Computed values

Compound; Symmetry; Case; Method; Remark; Result
(100)-oriented monoclinic AuCa2Pt surface; #11; 10.8 Å slab; PBEsol; doubtful; N(E) within ~0.2 eV of E_F 0.361 states/eV per atom
tetragonal HfMnRhTi; #99; -; HISS; -; N(E) within ~0.2 eV of E_F 0.117 states/eV per atom
trigonal Co4Fe; #164; -; HSE06; -; "N(E) within ~0.2 eV of E_F 0.363 states/eV per atom; spin polarisation in the vicinity of the Fermi level -46.83 %; maximum local spin moment 3.015 μB"
MgPdAu6; Fmmm; (110) surface, 11.7 Å film; r2SCAN; -; N(E) within ~0.2 eV of E_F 0.325 states/eV per atom
(11-20)-oriented rhombohedral ordered Zr0.5Ti0.5C surface; #166; 9.5 Å slab; PBEsol; -; N(E) within ~0.2 eV of E_F 0.364 states/eV per atom
(101)-oriented L10 IrNb surface; -; 11.4 Å slab; rVV10; doubtful: the cells may differ in a second way, such as a distortion that only some of them made, so their differences needn't come from the stated change; N(E) within ~0.2 eV of E_F 0.654 states/eV per atom
(110)-oriented orthorhombic CGaV3 surface; #63; 8.5 Å slab; PBEsol; -; N(E) within ~0.2 eV of E_F 0.845 states/eV per atom
CaMgLa2; P4mm; (110) surface, 13.0 Å film; HSE06; -; N(E) within ~0.2 eV of E_F 0.941 states/eV per atom
LaNi2Zn5; Immm; (010) surface, 7.2 Å film; BLYP; -; N(E) within ~0.2 eV of E_F 0.557 states/eV per atom
(110)-oriented tetragonal AlMoRu surface; #107; 6.2 Å slab; LDA; -; N(E) within ~0.2 eV of E_F 0.667 states/eV per atom
(110)-oriented tetragonal Fe2IrZr3 surface; #123; 9.0 Å slab; LDA; -; "N(E) within ~0.2 eV of E_F 1.047 states/eV per atom; spin polarisation in the vicinity of the Fermi level -33.95 %; maximum local spin moment 1.367 μB"
LaRuPdSi2; I-4m2; (100) surface, 10.3 Å film; PBEsol; -; N(E) within ~0.2 eV of E_F 0.523 states/eV per atom
(11-20)-oriented hexagonal La2P2PtRh surface; #187; 6.2 Å slab; HSE06; -; N(E) within ~0.2 eV of E_F 0.545 states/eV per atom
(010)-oriented orthorhombic Cu7Ga2Zn2 surface; #44; 10.8 Å slab; PBEsol; -; N(E) within ~0.2 eV of E_F 0.300 states/eV per atom
(100)-oriented orthorhombic AlCaCu surface; #62; 10.5 Å slab; HSE06; -; N(E) within ~0.2 eV of E_F 0.292 states/eV per atom
HfZr2Se2Te4; Cm; sheet, 2 layers; LDA; -; N(E) within ~0.2 eV of E_F 0.230 states/eV per atom
(0001)-oriented hexagonal Ni3Rh surface; #194; 8.2 Å slab; v2-sregTM; doubtful; N(E) within ~0.2 eV of E_F 1.295 states/eV per atom
InMgPt2; -; film with its surfaces parallel to the (100) planes, approximately 8 Å in thickness, {110}-oriented in the parent tetragonal frame, aluminum in place of the outermost indium; vdW-DF2; -; N(E) within ~0.2 eV of E_F 0.401 states/eV per atom
(100)-oriented tetragonal BIrNSr surface; #129; 9.4 Å slab; r2SCAN+SOC; -; N(E) within ~0.2 eV of E_F 0.477 states/eV per atom
Ti4CuBi2; I4/mcm; (101) surface, 6.5 Å film; HSE06; -; N(E) within ~0.2 eV of E_F 0.588 states/eV per atom
hexagonal CuGaN2Ti4; #187; -; LDA; -; N(E) within ~0.2 eV of E_F 0.619 states/eV per atom
TaWMo2; Immm; (010) surface, 9.0 Å film; r2SCAN; -; N(E) within ~0.2 eV of E_F 0.689 states/eV per atom
(010)-oriented orthorhombic Pt2Si3Y3 surface; #63; 10.3 Å slab; r2SCAN; -; N(E) within ~0.2 eV of E_F 0.362 states/eV per atom
Ni5SnSe2; I4/mmm; sheet, 2 layers; HSE06; -; N(E) within ~0.2 eV of E_F 0.406 states/eV per atom